Compound, Symmetry, Case, Method, Remark, Result
monoclinic H4K4SSe2Te, "Cm, #8", -, PET-OMat-S+D3(BJ) (machine-learned potential), -, volume 25.2 Å³ per atom
orthorhombic AlMo2Ru, "Ama2, #40", -, PET-MAD-S 1.6 (machine-learned potential), without LO-TO splitting, highest zone-center phonon 340 cm⁻¹
tetragonal MoNi2Ru2, "I4mm, #107", -, DFT-PBEsol, -, formation energy 0.13 eV per atom
Ti2Si3C5, P3m1, on the lattice of W2Si3C5, GW (G0W0 from r2SCAN), -, theoretical smallest direct gap 0.994 eV